Simulation summary

tetragonal Ta4C5 [#87] | DFT-PBE | cell length a 7.050 Å | lattice parameter c 4.394 Å | density 11.92 g/cm³ | average nearest-neighbor distance 2.164 Å | d_min(C–first shell) 2.160 Å | largest C–ligand distance in the first coordination shell 2.282 Å
monoclinic V3Pd10Tl9 [#12] | DFT-PBE | cell length a 15.99 Å | lattice parameter b 9.222 Å | lattice parameter c 5.734 Å | β angle of the conventional unit cell 90.30 °
orthorhombic ordered NbTi3Si3.5Ge0.5 [#47], at 2 GPa | DFT-r2SCAN | cell length a 3.591 Å | lattice parameter b 4.356 Å | lattice parameter c 15.12 Å | density 5.213 g/cm³ | average nearest-neighbor distance 2.592 Å | d_min(Si–first shell) 2.550 Å
monoclinic Nb5VN3 [#8] | DFT-PBE | cell length a 5.236 Å | lattice parameter b 9.119 Å | lattice parameter c 4.928 Å | density 7.871 g/cm³ | average nearest-neighbor distance 2.105 Å | β angle of the conventional unit cell 91.42 °
hexagonal Cr4AlSnC2 [#187], -2.4% biaxial strain in the (0001) plane | DFT-PBEsol | cell length a 2.851 Å | lattice parameter c 12.78 Å | density 6.970 g/cm³ | average nearest-neighbor distance 2.137 Å | d_min(C–first shell) 1.943 Å | largest C–ligand distance in the first coordination shell 1.950 Å
monoclinic ZrGeSi4N8 [#6], +1% uniaxial strain along [001] | DFT-PBE | cell length a 7.921 Å | lattice parameter b 3.029 Å | lattice parameter c 8.038 Å | density 3.813 g/cm³ | average nearest-neighbor distance 1.775 Å | d_min(Ge–first shell) 1.884 Å
trigonal MnZnOS [#156], -1.5% uniaxial strain along [0001] | DFT-PBE | cell length a 3.664 Å | lattice parameter c 5.730 Å | density 4.198 g/cm³ | average nearest-neighbor distance 2.110 Å | d_min(Mn–first shell) 2.156 Å | largest Mn–ligand distance in the first coordination shell 2.156 Å
rhombohedral GeSi2N4 [#160], at 5 GPa | DFT (LDA) | cell length a 5.521 Å | lattice parameter c 13.60 Å | density 5.132 g/cm³ | average nearest-neighbor distance 1.825 Å | d_min(Ge–first shell) 1.829 Å | largest Ge–ligand distance in the first coordination shell 1.949 Å